Computed values

bare m-HfO2(-111) surface, surface Hf atom (bonded to 5 O, and to C of the adsorbate; 1.0 Å below the adsorbate-free surface's top heavy atom) beside reacted CF2 (split into CF (on Hf and O) and F (on Hf)), θ = 0.76 nm⁻² / HSE06 ΔSCF on r2SCAN+rVV10 geometries (remark: its lab check passed, but had no case like this; other products may be lower; less sure for a transition metal in a compound) / Hf 4f7/2 binding energy shift relative to the substrate peak: -0.02 eV